Calculated properties

compound  case  functional  remark  result
amorphous In-Ga oxide (In:Ga = 1:5)  O atom (bonded to 1 In and 2 Ga; 3.58 Å from the defect) at an O vacancy holding two H (charge 0; as two H on metals; the missing O was bonded to 1 In and 2 Ga; nearest metals Ga at 1.6 Å, Ga at 2.1 Å, In at 2.4 Å, Ga at 3.2 Å and Ga at 3.6 Å)  r2SCAN  such values missed their lab check; a learned potential made the glass  C_Q(¹⁷O) 4.94 MHz; quadrupole asymmetry parameter η 0.50
a-InGaO (In:Ga = 2:1)  O atom (bonded to 3 In and 1 Ga at 1.89 to 2.40 Å), defect-free, quenched sample 8  HSE06 on r²SCAN geometries  such values missed their lab check; a learned potential made the glass  C_Q(¹⁷O) 1.69 MHz
a-GaZnO (Ga:Zn = 5:1)  O atom (bonded to 3 Ga and 1 Zn; 3.50 Å from the defect) at interstitial H (charge +1; as a hydroxyl; nearest metals Ga at 2.4 Å, Ga at 2.4 Å, Ga at 2.6 Å, Zn at 2.7 Å and Zn at 3.1 Å)  LAK on r²SCAN geometries  such values missed their lab check; a learned potential made the glass  C_Q(¹⁷O) 3.77 MHz
In-Ga-Zn oxide (amorphous, 3:1:2 metal atomic ratio)  O atom (bonded to 2 In and 1 Ga; 3.40 Å from the defect) at two interstitial H from a split H2 (charge 0; as one H on metal and a hydroxyl; the metals nearest to either H are Zn at 1.6 Å, Zn at 1.9 Å, Ga at 2.3 Å, Zn at 2.5 Å and In at 2.7 Å)  LAK on r²SCAN geometries  such values missed their lab check; a learned potential made the glass; includes a lasting rearrangement of the glass  C_Q(¹⁷O) 4.62 MHz
amorphous Ga2O3  O atom (bonded to 3 Ga; 3.53 Å from the defect) (the lower in coupling of 2 such) at interstitial H (charge -1; as a hydroxyl; nearest metals Ga at 2.4 Å, Ga at 2.4 Å, Ga at 2.5 Å, Ga at 3.0 Å and Ga at 3.2 Å)  r2SCAN  such values missed their lab check; a learned potential made the glass; metals trap two of the electrons  C_Q(¹⁷O) 5.44 MHz; quadrupole asymmetry parameter η 0.67
In-Ga-Zn oxide (amorphous, 5:1:6 metal atomic ratio)  O atom (bonded to 3 In and 2 Zn; 2.65 Å from the defect) at an O vacancy (charge +2; the missing O was bonded to 1 In, 1 Ga and 2 Zn; nearest metals Zn at 1.9 Å, Zn at 2.2 Å, Ga at 2.4 Å, In at 2.6 Å and Zn at 3.1 Å)  r2SCAN  such values missed their lab check; a learned potential made the glass  C_Q(¹⁷O) 3.43 MHz; quadrupole asymmetry parameter η 0.46
amorphous In-Ga-Zn oxide (In:Ga:Zn = 2:3:1)  O atom (bonded to 2 Ga; 3.08 Å from the defect) at an O vacancy (charge +2; the missing O was bonded to 2 In, 1 Ga and 1 Zn; nearest metals In at 2.3 Å, Zn at 2.3 Å, In at 2.9 Å, Ga at 2.9 Å and Ga at 3.4 Å)  r2SCAN  such values missed their lab check; a learned potential made the glass  C_Q(¹⁷O) -6.20 MHz; quadrupole asymmetry parameter η 0.34
In-Ga-Zn oxide (amorphous, 1:2:1 metal atomic ratio)  O atom (bonded to 1 In and 2 Ga; 3.65 Å from the defect) at an O vacancy (charge 0; the missing O was bonded to 1 In and 2 Ga; nearest metals Ga at 1.4 Å, Ga at 1.5 Å, In at 3.3 Å, In at 3.4 Å and Ga at 3.5 Å)  LAK on r²SCAN geometries  such values missed their lab check; a learned potential made the glass; includes a lasting rearrangement of the glass; the sign means little, as η is near 1  C_Q(¹⁷O) -5.04 MHz
In-Ga-Zn oxide (amorphous, 10:1:1 metal atomic ratio)  O atom (bonded to 2 In and 1 Zn; to 3 In and 1 Zn without the defect; 3.90 Å from the defect) at an O vacancy holding one H (charge +1; as H on metal; the missing O was bonded to 3 In and 1 Zn; nearest metals In at 2.2 Å, In at 2.3 Å, Zn at 2.7 Å, In at 2.7 Å and Zn at 3.6 Å)  HSE06 on r²SCAN geometries  such values missed their lab check; a learned potential made the glass  C_Q(¹⁷O) 4.05 MHz
a-GaZnO (Ga:Zn = 1:1)  O atom (bonded to 1 Ga and 2 Zn at 1.81 to 1.91 Å), defect-free, quenched sample 6  HSE06 on r²SCAN geometries  such values missed their lab check; a learned potential made the glass; the sign means little, as η is near 1  C_Q(¹⁷O) 4.80 MHz
In-Ga-Zn oxide (amorphous, 1:1:2 metal atomic ratio)  O atom (bonded to 1 In and 2 Ga; 3.76 Å from the defect) at interstitial H (charge -1; as H on metal; nearest metals Zn at 1.7 Å, Ga at 1.7 Å, Zn at 2.6 Å, Ga at 3.2 Å and In at 3.3 Å)  r2SCAN  such values missed their lab check; a learned potential made the glass; usually not the lowest form at this charge; includes a lasting rearrangement of the glass  C_Q(¹⁷O) 5.41 MHz; quadrupole asymmetry parameter η 0.49
In-Ga-Zn oxide (amorphous, 4:1:1 metal atomic ratio)  O atom (bonded to 3 In and 1 Zn at 2.02 to 2.18 Å), defect-free, quenched sample 5  r2SCAN  such values missed their lab check; a learned potential made the glass  C_Q(¹⁷O) -2.63 MHz; quadrupole asymmetry parameter η 0.53
amorphous In-Ga-Zn oxide (In:Ga:Zn = 1:4:1)  O atom (bonded to 2 Ga and 2 Zn at 1.87 to 2.23 Å), defect-free, quenched sample 6  r2SCAN  such values missed their lab check; a learned potential made the glass  C_Q(¹⁷O) 4.10 MHz; quadrupole asymmetry parameter η 0.40
a-InZnO (In:Zn = 1:3)  O atom (bonded to 3 In and 1 Zn at 2.03 to 2.27 Å), defect-free, quenched sample 5  HSE06 on r²SCAN geometries  such values missed their lab check; a learned potential made the glass  C_Q(¹⁷O) 1.75 MHz
amorphous In-Ga-Zn oxide (In:Ga:Zn = 1:1:4)  O atom (bonded to 1 Ga and 2 Zn; 2.89 Å from the defect) at an O vacancy holding one H (charge +1; as H on metal; the missing O was bonded to 1 In, 1 Ga and 2 Zn; nearest metals Ga at 1.8 Å, Zn at 2.0 Å, In at 2.5 Å, Zn at 2.6 Å and Ga at 3.2 Å)  LAK on r²SCAN geometries  such values missed their lab check; a learned potential made the glass  C_Q(¹⁷O) 5.32 MHz
amorphous In2O3  O atom (bonded to 4 In; 3.41 Å from the defect) at an O vacancy holding two H (charge 0; as two H on metals; the missing O was bonded to 3 In; nearest metals In at 2.2 Å, In at 2.3 Å, In at 2.4 Å, In at 3.2 Å and In at 3.2 Å)  LAK on r²SCAN geometries  such values missed their lab check; a learned potential made the glass  C_Q(¹⁷O) -2.85 MHz
In-Ga-Zn oxide (amorphous, 3:2:1 metal atomic ratio)  O atom (bonded to 2 In and 1 Ga; 3.88 Å from the defect) at interstitial H (charge -1; as H on metal; nearest metals Ga at 1.7 Å, Zn at 1.7 Å, Ga at 2.4 Å, In at 2.9 Å and In at 2.9 Å)  LAK on r²SCAN geometries  such values missed their lab check; a learned potential made the glass; usually not the lowest form at this charge; the sign means little, as η is near 1  C_Q(¹⁷O) -3.45 MHz
a-InZnO (In:Zn = 1:1)  O atom (bonded to 2 In and 3 Zn; 3.11 Å from the defect) at an O vacancy with one H 4.2 Å away (charge +1; as H on metal; the missing O was bonded to 3 In and 1 Zn; the metals nearest to the vacant site are In at 2.0 Å, In at 2.3 Å, In at 2.5 Å, Zn at 2.6 Å and Zn at 2.6 Å)  LAK on r²SCAN geometries  such values missed their lab check; a learned potential made the glass  C_Q(¹⁷O) 0.70 MHz
a-InZnO (In:Zn = 2:1)  O atom (bonded to 1 In and 3 Zn at 1.96 to 2.08 Å), defect-free, quenched sample 8  r2SCAN  such values missed their lab check; a learned potential made the glass  C_Q(¹⁷O) -1.75 MHz; quadrupole asymmetry parameter η 0.87
amorphous In-Ga-Zn oxide (In:Ga:Zn = 2:1:2)  O atom (bonded to 3 In; 2.92 Å from the defect) at an O vacancy holding one H (charge -1; as H on metal; the missing O was bonded to 3 In and 1 Ga; nearest metals Ga at 1.8 Å, In at 2.2 Å, In at 2.4 Å, In at 2.5 Å and Ga at 3.4 Å)  r2SCAN  such values missed their lab check; a learned potential made the glass; it may ionize in a larger cell; metals trap two of the electrons, and in HSE06 such forms are almost never as stable as charge +1  C_Q(¹⁷O) 5.85 MHz; quadrupole asymmetry parameter η 0.14
amorphous In-Zn oxide (In:Zn = 1:2)  O atom (bonded to 2 In and 2 Zn; 2.77 Å from the defect) at interstitial H (charge +1; as a hydroxyl; nearest metals Zn at 2.4 Å, Zn at 2.5 Å, Zn at 2.5 Å, In at 2.6 Å and Zn at 2.6 Å)  r2SCAN  such values missed their lab check; a learned potential made the glass  C_Q(¹⁷O) 2.49 MHz; quadrupole asymmetry parameter η 0.66
a-InGaO (In:Ga = 1:2)  O atom (bonded to 1 In and 2 Ga at 1.82 to 2.09 Å), defect-free, quenched sample 5  HSE06 on r²SCAN geometries  such values missed their lab check; a learned potential made the glass  C_Q(¹⁷O) 3.91 MHz
a-GaZnO (Ga:Zn = 1:2)  O atom (bonded to 1 Ga and 2 Zn; 2.97 Å from the defect) at interstitial H (charge -1; as a hydroxyl; nearest metals Ga at 2.4 Å, Zn at 2.4 Å, Zn at 2.5 Å, Zn at 2.6 Å and Zn at 2.7 Å)  HSE06 on r²SCAN geometries  such values missed their lab check; a learned potential made the glass; metals trap two of the electrons, and in HSE06 such forms are almost never as stable as charge +1  C_Q(¹⁷O) 2.82 MHz
a-GaZnO (Ga:Zn = 1:5)  O atom (bonded to 1 Ga and 3 Zn at 1.87 to 2.27 Å), defect-free, quenched sample 5  HSE06 on r²SCAN geometries  such values missed their lab check; a learned potential made the glass  C_Q(¹⁷O) -3.45 MHz
a-InZnO (In:Zn = 5:1)  O atom (bonded to 3 In and 1 Zn at 2.03 to 2.24 Å), defect-free, quenched sample 7  HSE06 on r²SCAN geometries  such values missed their lab check; a learned potential made the glass  C_Q(¹⁷O) 2.97 MHz
amorphous In-Zn oxide (In:Zn = 1:5)  O atom (bonded to 4 Zn; 3.11 Å from the defect) at interstitial H (charge -1; as a hydroxyl; nearest metals Zn at 2.5 Å, Zn at 2.5 Å, Zn at 2.6 Å, Zn at 2.7 Å and In at 2.9 Å)  HSE06 on r²SCAN geometries  such values missed their lab check; a learned potential made the glass; it may ionize in a larger cell; metals trap two of the electrons, and in HSE06 such forms are almost never as stable as charge +1; includes a lasting rearrangement of the glass  C_Q(¹⁷O) 2.92 MHz
In-Ga-Zn oxide (amorphous, 5:1:3 metal atomic ratio)  O atom (bonded to 4 In; 3.20 Å from the defect) at interstitial H (charge +1; as a hydroxyl; nearest metals Ga at 2.5 Å, In at 2.6 Å, In at 2.6 Å, In at 2.9 Å and In at 3.1 Å)  HSE06 on r²SCAN geometries  such values missed their lab check; a learned potential made the glass  C_Q(¹⁷O) -1.87 MHz
a-GaZnO (Ga:Zn = 2:1)  O atom (bonded to 2 Ga and 1 Zn; 3.52 Å from the defect) at interstitial H (charge +1; as a hydroxyl; nearest metals Ga at 2.3 Å, Ga at 2.4 Å, Ga at 2.6 Å, Zn at 2.6 Å and Zn at 3.0 Å)  LAK on r²SCAN geometries  such values missed their lab check; a learned potential made the glass  C_Q(¹⁷O) 5.58 MHz
In-Ga-Zn oxide (amorphous, 1:3:6 metal atomic ratio)  O atom (bonded to 4 Zn; to 1 Ga and 3 Zn without the defect; 2.44 Å from the defect) at an O vacancy (charge +2; the missing O was bonded to 1 Ga and 2 Zn; nearest metals Zn at 1.8 Å, Ga at 2.4 Å, Zn at 2.5 Å, Zn at 2.7 Å and Ga at 2.8 Å)  LAK on r²SCAN geometries  such values missed their lab check; a learned potential made the glass; includes a lasting rearrangement of the glass  C_Q(¹⁷O) 2.83 MHz
amorphous InGaZnO4 of low density (5.24 g/cm³)  O atom (bonded to 2 Ga and 1 Zn; 2.91 Å from the defect) at an O vacancy with one H 2.5 Å away (charge -1; as H on metal; the missing O was bonded to 2 In and 2 Zn; the metals nearest to the vacant site are In at 1.7 Å, Zn at 1.8 Å, In at 2.1 Å, Zn at 2.3 Å and Ga at 3.4 Å)  r2SCAN  such values missed their lab check; a learned potential made the glass; it may ionize in a larger cell; metals trap two of the electrons, and in HSE06 such forms are almost never as stable as charge +1; the sign means little, as η is near 1  C_Q(¹⁷O) 4.79 MHz; quadrupole asymmetry parameter η 0.91
amorphous In-Ga oxide (In:Ga = 3:1)  O atom (bonded to 1 In and 3 Ga; 3.37 Å from the defect) at an O vacancy holding one H (charge +1; as H on metal; the missing O was bonded to 3 In and 1 Ga; nearest metals In at 2.0 Å, In at 2.1 Å, Ga at 2.1 Å, In at 2.7 Å and Ga at 3.7 Å)  LAK on r²SCAN geometries  such values missed their lab check; a learned potential made the glass  C_Q(¹⁷O) 2.98 MHz
In-Ga-Zn oxide (amorphous, 3:1:1 metal atomic ratio)  O atom (bonded to 1 In, 1 Ga and 1 Zn at 1.82 to 2.17 Å), defect-free, quenched sample 6  r2SCAN  such values missed their lab check; a learned potential made the glass  C_Q(¹⁷O) 4.73 MHz; quadrupole asymmetry parameter η 0.43